Computed values

Crystal	Space group	Case	Functional	Result
TcTiPb2O6	Pc	-	DFT-r2SCAN	volume per atom 12.6 A^3/atom
NiNa2O2	Cmc21	-	DFT-r2SCAN	mass density 3.90 g cm⁻³; energy relative to the most stable decomposition products -39 meV atom⁻¹; E_coh 3.88 eV atom⁻¹
AlMg2B2	P-6m2	-	DFT-r2SCAN	shear modulus 58 GPa; Young's modulus of elasticity 144 GPa
In6HgGd	Fm-3m	-	DFT-r2SCAN	largest atom-resolved magnetic moment 7.22 μ_B; net magnetization 0.00 T; absolute value of the spin polarization at E_F 0.0 %; lowest energy among non-FM spin configurations, referenced to FM -13 meV per magnetic atom
OsCs2I6	I4/mmm	-	DFT-r2SCAN	volume per atom 43.1 A^3/atom
Cr3GeN	P4/mbm	spin-unpolarized	DFT-r2SCAN	calculated band gap 0.00 eV
Zr2CeGeO8	I-42m	-	DFT-r2SCAN	mass density 6.15 g cm⁻³; energy relative to the most stable decomposition products 38 meV atom⁻¹; E_coh 6.72 eV atom⁻¹
La2Cd2C5N10	C2/m	-	DFT-r2SCAN	calculated smallest valence-to-conduction band separation at the same k-point 3.05 eV